{"formula": "Mg2Sc2MoWO8", "sg": "C2/m", "case": "at 5 gigapascals", "xc": "DFT (PBEsol)", "remark": "not the ground state", "volume [Å³ per atom]": 11.0}
{"formula": "Ni3Ag2Bi", "sg": "P-6m2", "xc": "r2SCAN meta-GGA", "volume [Å³ per atom]": 16.8}